First-principles data

Hf2PtS6 (space group R-3) by SCAN → hole effective mass (harmonic mean over directions) 0.579 mₑ
C14H8O2 (space group P2_1/c), at 0.5 GPa by rVV10 → electron band mass 2.56 mₑ
V5MnNi4 (space group P4/mmm) by GGA-PBEsol → formation energy per atom -0.15 eV atom⁻¹
VNi3AlGa (space group P4mm) by LDA → theoretical E_g 0.00 eV
Ru7Ag (space group Fmm2), on the lattice of Co7Ag by mBEEF → average DOS within approximately ±0.2 eV of the Fermi level 0.771 states/eV per atom
CoInSn (space group P4mm), at 4 GPa by MACE-MPA-0 (machine-learned potential) → V/N 18.5 Å^3/atom
SnGe2Si3N8 (space group Cc) by GGA-PBEsol → electron band mass 0.35 mₑ
In4AlP3As2 (space group I-4m2), on the lattice of In4AlP3Sb2 by r2SCANh → theoretical E_g 0.88 eV
Mg3Pt4Ga (space group P4/mmm) by MACE-MPA-0 (machine-learned potential) → V/N 15.6 Å^3/atom
nitronium nitrate (N2O5) by HSE06+D3 → theoretical E_g 2.94 eV
Sn2C9Si5 (space group R3m) by BEEF-vdW (remark: doubtful: it includes the strain energy of another functional's geometry) → formation energy per atom 0.82 eV atom⁻¹
Mo3Ir4Co (space group Cmm2) by r2SCAN+rVV10 → average DOS within approximately ±0.2 eV of the Fermi level 0.969 states/eV per atom
SbGaN2 (space group P-3m1) by GGA-PBEsol → average DOS within approximately ±0.4 eV of the Fermi level 0.172 states/eV per atom, polycrystalline shear modulus in the Voigt-Reuss-Hill approximation 24.10 GPa, VRH Young's modulus 63.32 GPa, elastic modulus C11 287.2 GPa, elastic modulus C12 124.8 GPa, elastic modulus C13 8.62 GPa
Pb4As2O (space group I4mm), on the lattice of Ba4As2O by GGA-PBEsol → theoretical minimum direct band gap 0.353 eV
CdGeTeO6 (space group P312) by r²SCAN → bulk modulus K 139 GPa
NaBiS2 (space group R3m) by TM → V/N 23.8 Å^3/atom